Computed values

Q: What does r2SCAN give for ZnRh3Ca2Ge4 in P-4m2, #115?
A: The ⟨q_Bader⟩(Ca) is 1.42 e, the ⟨q_Bader⟩(Rh) is -0.89 e, the ⟨q_Bader⟩(Zn) is 0.17 e and the ⟨q_Bader⟩(Ge) is -0.08 e.

Task: estimate the r2SCAN+U result for MnCuO3F in C2/m, #12.
Answer: ⟨q_Bader⟩(Cu) 1.42 e, ⟨q_Bader⟩(Mn) 2.08 e, ⟨q_Bader⟩(O) -0.94 e and ⟨q_Bader⟩(F) -0.68 e

Q: What does r2SCAN give for Na2Si3P3 in C2/m, #12?
A: The ⟨q_Bader⟩(Na) is 0.84 e, the ⟨q_Bader⟩(Si) is 1.17 e and the ⟨q_Bader⟩(P) is -1.74 e.

Task: estimate the r2SCAN result for CoYGe3 in I4mm, #107.
Answer: ⟨q_Bader⟩(Y) 1.72 e, ⟨q_Bader⟩(Co) -0.54 e and ⟨q_Bader⟩(Ge) -0.40 e

Task: estimate the r2SCAN result for VK2RbO4 in I-42m, #121.
Answer: ⟨q_Bader⟩(Rb) 0.87 e, ⟨q_Bader⟩(K) 0.85 e, ⟨q_Bader⟩(V) 2.22 e and ⟨q_Bader⟩(O) -1.20 e

Q: What does r2SCAN+U give for PbMgFe2O6 in R3?
A: The ⟨q_Bader⟩(Pb) is 2.11 e, the ⟨q_Bader⟩(Mg) is 1.76 e, the ⟨q_Bader⟩(Fe) is 1.91 e and the ⟨q_Bader⟩(O) is -1.28 e.

Task: estimate the r2SCAN result for ordered Zr0.5Ti0.5Rh in Cmcm, #63.
Answer: ⟨q_Bader⟩(Zr) 1.60 e, ⟨q_Bader⟩(Ti) 1.50 e and ⟨q_Bader⟩(Rh) -1.55 e

Task: estimate the r2SCAN result for ZnIr2Mo in P4/mmm, #123.
Answer: ⟨q_Bader⟩(Mo) 1.01 e, ⟨q_Bader⟩(Ir) -0.76 e and ⟨q_Bader⟩(Zn) 0.51 e

Task: estimate the r2SCAN+rVV10 result for YPSe3S in P-1.
Answer: ⟨q_Bader⟩(Y) 1.98 e, ⟨q_Bader⟩(P) 0.85 e, ⟨q_Bader⟩(Se) -0.65 e and ⟨q_Bader⟩(S) -0.87 e

Task: estimate the r2SCAN result for AgGa2Al in R3m.
Answer: ⟨q_Bader⟩(Ag) -0.12 e, ⟨q_Bader⟩(Ga) -0.32 e and ⟨q_Bader⟩(Al) 0.77 e

Task: estimate the r2SCAN result for SrCa8Mg4 in I4/mmm.
Answer: ⟨q_Bader⟩(Sr) 1.15 e, ⟨q_Bader⟩(Ca) 0.92 e and ⟨q_Bader⟩(Mg) -2.12 e

Q: What does r2SCAN give for Be2CeNaH8 in R-3, #148?
A: The ⟨q_Bader⟩(Na) is 0.88 e, the ⟨q_Bader⟩(Ce) is 1.93 e, the ⟨q_Bader⟩(Be) is 1.61 e and the ⟨q_Bader⟩(H) is -0.76 e.

Q: What does r2SCAN give for Rh2RuTi3 in P4/mmm, #123?
A: The ⟨q_Bader⟩(Ti) is 1.45 e, the ⟨q_Bader⟩(Ru) is -1.46 e and the ⟨q_Bader⟩(Rh) is -1.45 e.

Task: estimate the r2SCAN result for ZnCu3Pd4 in I4/mmm, #139.
Answer: ⟨q_Bader⟩(Pd) -0.31 e, ⟨q_Bader⟩(Cu) 0.24 e and ⟨q_Bader⟩(Zn) 0.53 e

Q: What does r2SCAN give for RuAlBaO6 in P312, #149?
A: The ⟨q_Bader⟩(Ba) is 1.72 e, the ⟨q_Bader⟩(Al) is 2.58 e, the ⟨q_Bader⟩(Ru) is 2.37 e and the ⟨q_Bader⟩(O) is -1.11 e.

Q: What does r2SCAN give for Ba2Pd6ZnGa in C2/m?
A: The ⟨q_Bader⟩(Ba) is 1.30 e, the ⟨q_Bader⟩(Pd) is -0.53 e, the ⟨q_Bader⟩(Zn) is 0.22 e and the ⟨q_Bader⟩(Ga) is 0.39 e.

Q: What does r2SCAN+rVV10 give for C8H15NO2 in P-1, #2?
A: The ⟨q_Bader⟩(C) is 0.26 e, the ⟨q_Bader⟩(H) is 0.11 e, the ⟨q_Bader⟩(O) is -1.28 e and the ⟨q_Bader⟩(N) is -1.18 e.

Task: estimate the r2SCAN+rVV10 result for KCdSb in P4/nmm.
Answer: ⟨q_Bader⟩(K) 0.76 e, ⟨q_Bader⟩(Cd) 0.29 e and ⟨q_Bader⟩(Sb) -1.05 e

Q: What does r2SCAN give for PdMn4Zr5 in P4/mmm, #123?
A: The ⟨q_Bader⟩(Zr) is 0.91 e, the ⟨q_Bader⟩(Mn) is -0.79 e and the ⟨q_Bader⟩(Pd) is -1.35 e.

Q: What does r2SCAN give for Zn2Y8S in C2/m, #12?
A: The ⟨q_Bader⟩(Y) is 0.77 e, the ⟨q_Bader⟩(Zn) is -2.16 e and the ⟨q_Bader⟩(S) is -1.76 e.

Task: estimate the r2SCAN+rVV10 result for C14H16N14Zn in C2/m.
Answer: ⟨q_Bader⟩(Zn) 1.35 e, ⟨q_Bader⟩(C) 0.62 e, ⟨q_Bader⟩(N) -0.87 e and ⟨q_Bader⟩(H) 0.13 e

Q: What does r2SCAN give for InPtBiO6 in P42nm, #102?
A: The ⟨q_Bader⟩(Bi) is 2.56 e, the ⟨q_Bader⟩(Pt) is 1.76 e, the ⟨q_Bader⟩(In) is 2.04 e and the ⟨q_Bader⟩(O) is -1.06 e.

Q: What does r2SCAN give for InAg4Mg3 in P4/mmm, #123?
A: The ⟨q_Bader⟩(Mg) is 1.56 e, the ⟨q_Bader⟩(Ag) is -1.18 e and the ⟨q_Bader⟩(In) is 0.04 e.

Q: What does r2SCAN give for Co2HfSiC in Cmcm, #63?
A: The ⟨q_Bader⟩(Hf) is 1.94 e, the ⟨q_Bader⟩(Co) is -0.28 e, the ⟨q_Bader⟩(Si) is 0.16 e and the ⟨q_Bader⟩(C) is -1.54 e.